Simulation summary

| crystal | symmetry | method | result |
|---|---|---|---|
| KLiBaMgP2 | Pmma | r2SCAN meta-GGA | total magnetic moment per atom 0.00 μB per atom |
| rhombohedral B₄OSc₃ | R3̄m | GGA-PBEsol | lowest principal resistivity ρ_min at 300 K (phonon scattering only) 13.86 uOhm cm; resistivity anisotropy ρ_max/ρ_min 1.30; phonon contribution to the electrical resistivity at 77 K (Ziman formula) 0.38 uOhm cm; phonon-limited (1/ρ)(dρ/dT) at T = 300 K 0.531 % per K; electron momentum relaxation time at 300 K (Drude model) 24.5 fs; DFT-PBEsol intraband plasma frequency 3.65 eV |